Calculated properties

At the r²SCAN+rVV10 level, RbTaWO$_6$ (Imma) shows a magnetization M of 0.0 μ_B/atom.
At the DFT-r2SCAN level, Li$_9$Y (P4/nmm) (remark: the magnetic order is undecided) shows a magnetization M of 0.1 μ_B/atom.
At the r²SCAN+rVV10 level, CsAlCl$_4$ (Pnma) shows a magnetization M of 0.0 μ_B/atom.
According to DFT-r2SCAN, SrAl$_4$O$_7$ (C2/c) has a magnetization M of 0.0 μ_B/atom.
According to DFT-PBE, BaLaTl2 (Fm-3m) has a magnetization M of 0.0 μ_B/atom.
At the DFT-r2SCAN level, LiTaOF4 (C2) shows a magnetization M of 0.0 μ_B/atom.
According to DFT-r2SCAN, Ba3SiO (Pm-3m) has a magnetization M of 0.0 μ_B/atom.
According to DFT-r2SCAN, BaSn2(BO3)2 (P-3) has a magnetization M of 0.0 μ_B/atom.
According to optB86b-vdW, Cd$_5$Se$_4$I$_2$ (P$\bar{3}$m1) has a magnetization M of 0.0 μ_B/atom.
According to DFT-r2SCAN, LiTaMoO$_6$ (Pbcn) has a magnetization M of 0.0 μ_B/atom.
At the r²SCAN+rVV10 level, KSbSe$_2$ (Cc) shows a magnetization M of 0.0 μ_B/atom.
According to DFT-r2SCAN, Be$_2$HfF$_8$ (I$\bar{4}$) has a magnetization M of 0.0 μ_B/atom.
According to r²SCAN+D3, BiAl(BO₃)₂ (C2) has a magnetization M of 0.0 μ_B/atom.
According to DFT-r2SCAN, KInCl$_4$ (Cmcm) has a magnetization M of 0.0 μ_B/atom.
According to DFT-r2SCAN, LiAsO3 (Pnma) has a magnetization M of 0.0 μ_B/atom.
According to rev-vdW-DF2, Zn$_2$P$_2$Se$_6$ (R$\bar{3}$) has a magnetization M of 0.0 μ_B/atom.